At the r2SCAN meta-GGA level, TaMnRuAl [P4mm] shows a Ta 5d partial density of states at the Fermi level per eV per Ta atom of 0.44, a Mn 3d partial density of states at the Fermi level per eV per Mn atom of 0.77, a Ru 4d partial density of states at the Fermi level per eV per Ru atom of 0.30 and an Al 3p partial density of states at the Fermi level per eV per Al atom of 0.076.